Simulation summary

interstitially incorporated Rh in amorphous Hf2Si2O5N2, q = +2, midgap Fermi level, mean over the most stable site in each supercell
functional: r²SCAN+rVV10 on r²SCAN geometries
remark: not checked against measurements; a learned potential made the glass
insertion energy relative to bulk Rh: 2.74 eV
E_sol (ref. free Rh atom): -3.05 eV

Zr monomer at a close-packed step on Nb(110)
functional: transition-state theory on PBEsol
remark: the same calculation in r2SCAN+rVV10 missed its lab check on barriers
step-edge diffusion hop rate per path along the lower side of the step at 25 °C: 2.1e+07 s⁻¹
step-edge diffusion hop rate per path along the lower side of the step at 100 °C: 2.1e+08 s⁻¹
step-edge diffusion hop rate per path along the lower side of the step at 250 °C: 2.9e+09 s⁻¹
step-edge diffusion hop rate per path along the lower side of the step at 400 °C: 1.3e+10 s⁻¹

transition state in the aqueous oxidation of the Si-Ge bond of SiH3-GeH3 (a cluster model of SiGe) by H2O2 with HCl, 3 further explicit waters, etchant at 1 mol/L, its parts already together, one-step oxidation; at this point: Si-O forms, Ge-O forms, Si-Ge breaks, O-O breaks and 2 H transfers
functional: ωB97M-V/SMD//B3LYP-D4
bond order (Wiberg) of the Si–Ge linkage to the departing fragment: 0.81
central Si atomic charge (IAO): 0.61 e
IAO-derived partial atomic charge on the Ge being displaced: 0.18 e
bond order (Wiberg) of the nascent Si–O bond: 0.35

adsorbate-free Mo(110), one impact of a neutral 50 eV Ar atom, incidence angle 75° from the surface normal, impact parameters 1.83 and 1.43 Å to two top-layer Mo atoms, slab at 0 K, depth measured from the topmost host atom, positive inward
functional: r²SCAN molecular dynamics
remark: one trajectory, not a mean
projectile–nearest-atom separation at 26 fs: 3.22 Å
projectile–nearest-atom separation at 30.2 fs: 3.21 Å
projectile–nearest-atom separation at 63.9 fs: 2.12 Å
projectile–nearest-atom separation at 76.9 fs: 1.98 Å
projectile–nearest-atom separation at 89.9 fs: 2.32 Å
projectile–nearest-atom separation at 119.9 fs: 2.99 Å

clean In0.5Ga0.5As(110) with adsorbed ClF3, non-dissociative adsorption, θ = 0.69 nm⁻²
functional: ωB97M-V//r²SCAN+rVV10
remark: the same calculation in r2SCAN+rVV10 missed its lab check; partly dissociated, with a bond stretched by over 18%; the alloy is an ordered stand-in; at best metastable, as a reacted form is lower in r2SCAN+rVV10
E_ads (negative for stable adsorption): -0.63 eV

monoclinic ZrO2 (P21/c), In on Zr's site, charge +1, spin 1, about C1 symmetry
functional: PBEsol on HSE06 geometries
remark: a lower, rearranged state exists
spin population summed over all In atoms: 0.00 electrons
spin population summed over all O atoms: 2.07 electrons
spin population summed over all Zr atoms: -0.07 electrons

InAs (F-43m, cubic), compressed along the [110] axis, cell otherwise free to relax
functional: r2SCAN
transverse strain ε⊥ orthogonal to [001] and the load under an applied compressive strain of 12%: 0.5 %

dried a-SiO2 slab with a free OH coverage of 1.4 nm⁻² and strained Si exposed at the surface, N atom (bonded to 2 C and Zr) of intact adsorbed ZrCp(NMe2)3, areal coverage of 0.69 per square nanometer
functional: HSE06 ΔSCF on r²SCAN+rVV10 geometries
remark: not checked against measurements; one small patch, and a learned potential made the glass; the surface is metastable, as it has a lower form; partly dissociated, with a bond stretched by over 18%; at best metastable, as a reacted form is lower
N 1s core-level shift (CLS) vs. gas-phase CpZr(NMe2)3 N bonded to 2 C and Zr, mean of 3 alike atoms: 1.70 eV

gaseous Ru(CO)(tBu-dad), name: carbonyl(1,4-di-tert-butyl-1,4-diazabutadiene)ruthenium
functional: ωB97X-D3(BJ)
remark: a ground state's spin is unsure
zero-point energy EZP: 8.123 eV

NbAl3 (I4/mmm, tetragonal), tI8 D0₂₂, stretched along [001] under uniaxial stress
functional: r2SCAN
minimum phonon frequency over q-points commensurate with a small supercell at a tensile strain of 12.5% (excluding acoustic modes at Γ, imaginary given as negative): 2.57 THz
minimum phonon frequency over q-points commensurate with a small supercell at a tensile strain of 15% (excluding acoustic modes at Γ, imaginary given as negative): 1.47 THz

amorphous In-Zn-O with In:Zn = 1:2, Zn atom (bonded to 4 O at 1.95 to 1.96 Å), pristine structure from quench run 3
functional: r²SCAN with semicore states
remark: such values missed their lab check; a learned potential made the glass
⁶⁷Zn quadrupole coupling constant (C_Q): 25.7 MHz

amorphous Ga-Zn oxide (Ga:Zn = 1:2), O atom (neighbours Ga at 1.87 Å (which has 4 O), Zn at 1.97 Å (4 O), Zn at 2.00 Å (4 O), Zn at 2.17 Å (4 O)), defect-free, quenched sample 1, 1 eV broadening, energy scale calibrated to ZnO's measured peak
functional: r²SCAN with half a core hole
remark: not checked against measurements; a learned potential made the glass
X-ray absorption cross-section σ at O K-edge peak 1 of 3: 1.31 Mb
O K-edge XAS intensity at the top of peak 2 of 3 (as a cross section): 0.89 Mb
O K-edge NEXAFS cross section at the 3rd of 3 maxima: 0.65 Mb

C2H2* → 2 CH* at the Al/Co-terminated CoAl(110) surface covered beforehand by 7.7 Al(CH3) per square nanometre, surface cell area 0.91 nm²
functional: RPBE//rev-vdW-DF2
remark: not checked against measurements; may include the slab's own magnetism
reaction energy at infinite separation of the adsorbed species: 0.10 eV

polar-oriented GaN with SiO2 overlayers, added F atom (bonded to 1 Ga at 1.77 Å; 1.0 Å into the amorphous SiO2 from the interface at the Ga face (0001) of GaN) at an O vacancy with added 2 F (charge 0; 0.9 Å into the amorphous SiO2 from the interface at the Ga face (0001) of GaN) in a stack
functional: r²SCAN ΔSCF on HSE06 geometries
remark: atoms' shifts narrowly missed their lab check; one small model of the interface
F 1s core-level energy below the GaN valence band maximum, with one-point calibration to experiment: 682.22 eV

aqueous cleavage of the Si-As bond of SiH2(OH)-AsH2 (a cluster model of arsenic-doped silicon) by water (helped by H3PO4), 3 additional explicit water molecules, 1 M etchant, direct pathway without adduct formation
functional: r²SCAN-D4/SMD//B3LYP-D4
remark: this method missed its lab check; the change with temperature is unreliable
log10 of the reaction rate per bond in 1/s from the Eyring equation at 80 °C with 1 M etchant: 1.6
log10 of the reaction rate per bond in 1/s from the Eyring equation at 160 °C with 1 M etchant: 2.0

interstitial chlorine in amorphous indium gallium zinc oxide (In:Ga:Zn = 1:2:1), site where it relaxes to chloride at q = -1, with a Cl–Zn bond of 2.30 Å and a Cl–In bond of 2.82 Å, Fermi level at the CBM, referenced to ½Cl2
functional: r2SCAN
remark: a learned potential made the glass; not checked against measurements; one site in one model
formation energy of the defect in the -1 charge state: -0.21 eV